Calculated properties

| compound | system | method | remark | net Ir growth per cycle (200 °C) [atoms/nm²] | net Ir growth per cycle (400 °C) [atoms/nm²] |
|---|---|---|---|---|---|
| thermal ALD of Ir on Ir(111) from Ir(CH2CHCH2)(CO)3, then O2, then NH3 | doses: 10 Pa for 2 s then 100 Pa for 10 s then 100 Pa for 10 s, with 5 s purges | a mean-field microkinetic model on r2SCAN+rVV10//rev-vdW-DF2 (worse than guessing on published processes) | this model missed its lab check; the model has no sink for the precursor's carbon, so any that stays limits growth; unlimited, CVD-like growth from an endless supply of gas, with solid C favoured | 110 | 220 |